At the r2SCAN+rVV10 level, the reaction P=O + H2 → P(H)-OH of one molecule with one P=O bond in B/P co-doped amorphous silica (3 B and 2 P per 14 Si, Si28B6P4O75 supercell) (one low-product-energy P=O bond of 1.45 Å, attacked P with 4 O neighbours, its double-bonded O with 1 P neighbours) (remark: the glass is a bond-switching model) shows a zero-point correction to the energy of the molecule beside the bond before it reacts (relative to the free gas and the empty glass) of 0.14 eV and a zero-point correction to the reaction energy (from the free gas and the empty glass) of 0.32 eV.

At the r2SCAN molecular dynamics level, the recoil ejection of F from the surface of GaN(10-10) with every top-layer Ga capped by one F and every top-layer N capped by one H (0.99 nm² slab at 0 K, outermost F with 1 bond to substrate Ga, launched at 6.153 eV along the outward normal, single run) shows a greatest force pulling the F back of 3.44 eV/Å, a rise of the F at the greatest force of 0.54 Å, an angle of its flight from the normal (as the F comes clear) of 17 degrees, a kinetic energy of its lateral motion (as the F comes clear) of 0.07 eV, a kinetic energy of the slab (as the F comes clear) of 0.08 eV and a largest displacement in the slab (as the F comes clear) of 0.30 Å.

According to PBEsol ΔSCF on HSE06 geometries, an O atom (bonded to 4 Zr at 2.04 to 2.30 Å; 2.4 Å from the defect's centre; 6.0 Å into the amorphous ZrO2 from the other interface) at an O vacancy (charge +1; spin moment 1 μB; 5.7 Å into the amorphous ZrO2 from the interface) in a stack of amorphous Al2O3 capped with amorphous ZrO2 (remark: atoms' shifts narrowly missed their lab check; one small model of the interface) has an initial-state part of the O 1s shift (relative to the mean line inside the amorphous ZrO2 without the defect) of 0.81 eV and a final-state (screening) part of the O 1s shift (relative to the mean line inside the amorphous ZrO2 without the defect) of 0.06 eV.

According to r2SCAN meta-GGA, silicon carbide (space group F-43m) (shear plane (110), shear direction [001], remaining stresses zero) has a shear modulus (at small strain) of 263 GPa.

According to PBEsol on HSE06 geometries, a Ge_Zr-Ta_Zr pair in monoclinic zirconia (charge 0, spin 1/2, about C1 symmetry, nucleus: Zr with 7 O at 2.05 to 2.28 Å, 3.65 Å from the atom with the most spin) (remark: this charge is never the stable one) has a net spin on the atom (in its Voronoi cell) of 0.014 electrons.

At the rev-vdW-DF2 level, Al(CH3)3 on Al/Ni-terminated NiAl(110) + 1.2 dmap/nm² precoverage (1.64 nm² cell, dmap: 1-dimethylamino-2-propoxide) (remark: this method missed its lab check on clean surfaces; the layer rearranges into a lower form than its reference; the search may have missed a lower arrangement of the layer; the clean surface's cell may differ in width; it binds differently on the clean surface) shows a change in adsorption energy from the clean surface (positive if weaker) of -0.12 eV.

At the r2SCAN meta-GGA level, a pair of substitutional Ta and S atoms on the Cu sublattice of copper (space group Fm-3m) (4.56 Å pair in a 108-site cell, parent sites 4.37 Å apart, 2 host atoms common to both first shells) shows a shortest S-Cu distance of 2.44 Å and a displacement of S off the lattice site of 0.17 Å.

At the r2SCAN on HSE06 geometries level, a S_Si-Sn_Si pair in silicon (charge +1, spin 1/2, about C3v symmetry, nucleus: Si with 3 Si at 2.34 to 2.35 Å and 1 S at 2.41 Å, with the most spin, mean of 3 alike) (remark: probably depends on the cell's size) shows a net spin on the atom (in its Voronoi cell) of 0.122 electrons.